With r2SCAN+SOC, we obtain for lutetium on the lanthanum site (Lu_La) in LaRuFeP2 (No. 119) (1 out of 5) a substitution energy E_sub of 0.95 eV.

With DFT (PBEsol), we obtain for antimony on the zirconium site (Sb_Zr) in zirconium fluoride (ZrF4) (No. 141) (1 out of 8) a substitution energy E_sub of 8.42 eV.

With DFT (r2SCAN), we obtain for antimony on the tellurium site (Sb_Te) (next to 3 Ta) in TaW3Se6Te2 (No. 156) (1 out of 6) (remark: doubtful: it includes the strain energy of another functional's geometry) a substitution energy E_sub of 0.88 eV.

With DFT (PBEsol), we obtain for gallium on the aluminum site (Ga_Al) (7-fold site) in SrY2Ag2Al7 (No. 166) (1 out of 28) a substitution energy E_sub of -0.14 eV.

Calculations on cadmium on the sodium site (Cd_Na) in NaInGe (No. 216) (1 out of 8) with hybrid DFT (HSE06) (remark: doubtful: it includes the strain energy of another functional's geometry) yield a substitution energy E_sub of 1.05 eV.

Calculations on iron on the gallium site (Fe_Ga) in In3Ga2As3Sb2 (No. 22) (1 out of 6) with r2SCAN+rVV10 (remark: doubtful: it includes the strain energy of another functional's geometry) yield a substitution energy E_sub of 1.58 eV.

With PBEsol+D3(BJ), we obtain for boron on the tin site (B_Sn) in 1T-tin(IV) selenide (1 out of 9) (remark: doubtful: it includes the strain energy of another functional's geometry) a substitution energy E_sub of 2.49 eV.

With TM, we obtain for lutetium on the tin site (Lu_Sn) in fluorite-type PtSn2 (1 out of 16) (remark: doubtful: it includes the strain energy of another functional's geometry) a substitution energy E_sub of -1.46 eV.